Ga6Te2Se3S (Cm), nanosheet, 1 layer | PBEsol+D3(BJ) | electron effective mass m*: 0.27 m₀
Rb4K4Ag4As3P (Cm) | GAM | electron effective mass m*: 0.25 m₀